Simulation summary

* Co2NiAl (space group P4/mmm), -3% uniaxial strain along [110], other dimensions held: DFT-PBEsol (remark: without LO-TO splitting) highest zone-center phonon frequency 401 cm-1
* KTlSn₂Br₆ (potassium thallium tin bromide) (space group R3): DFT-PBEsol (remark: without LO-TO splitting) highest zone-center phonon frequency 149 cm-1
* TiGeSi₂O₈ (space group Immm), biaxially strained by +0.8% in the (001) plane: r2SCAN+D3(BJ) (remark: without LO-TO splitting) highest zone-center phonon frequency 908 cm-1
* Sc₄IrAu intermetallic (space group P4/mmm), using the Ti₄IrAu cell parameters: PET-OMat-S (machine-learned potential) (remark: without LO-TO splitting) highest zone-center phonon frequency 324 cm-1
* VCrNi8 (space group P4/m), +1.2% biaxial strain in the (001) plane: SevenNet-0 (machine-learned potential) (remark: without LO-TO splitting) highest zone-center phonon frequency 282 cm-1
* ReO3-type tungsten trioxide: DFT-r2SCAN (remark: without LO-TO splitting) highest zone-center phonon frequency 576 cm-1
* Pt5AlGe (space group P4/mmm): PET-OMat-S (machine-learned potential) (remark: without LO-TO splitting) highest zone-center phonon frequency 238 cm-1
* AlAsTe2 (space group R3m): DFT-PBEsol (remark: without LO-TO splitting) highest zone-center phonon frequency 240 cm-1
* Ag₂MgGeSe₂Te₂ (space group C2), using the Ag₂CdGeSe₂Te₂ cell parameters: DFT-PBEsol (remark: without LO-TO splitting) highest zone-center phonon frequency 262 cm-1
* Ga₂TeSe (space group P6̄m2), +2.4% strain along [112̄0], no Poisson relaxation: rVV10 (remark: without LO-TO splitting) highest zone-center phonon frequency 270 cm-1
* CaC₂N₂Se₂ (space group C2/c), uniaxial strain ∥ [010]: +1.2%: DFT-HSE06 (remark: without LO-TO splitting) highest zone-center phonon frequency 2124 cm-1
* BaHfV2O8 (space group P-3m1), +2% biaxial strain in the (10-10) plane, other dimensions held: DFT-PBEsol (remark: without LO-TO splitting) highest zone-center phonon frequency 958 cm-1
* NbCoSi (niobium cobalt silicide) (space group F4̄3m): DFT (LDA) (remark: without LO-TO splitting) highest zone-center phonon frequency 343 cm-1
* InGa₃AlP₅ (indium gallium aluminum phosphide) (space group R3m): GFN1-xTB (tight binding) (remark: without LO-TO splitting) highest zone-center phonon frequency 391 cm-1
* CaAsH (space group P21/m), on the lattice of SrAsH: DFT-HSE06 (remark: without LO-TO splitting) highest zone-center phonon frequency 2006 cm-1
* Y₂GeS (space group I4̄2d), using the In₂GeS cell parameters: DFT-r2SCAN (remark: without LO-TO splitting) highest zone-center phonon frequency 323 cm-1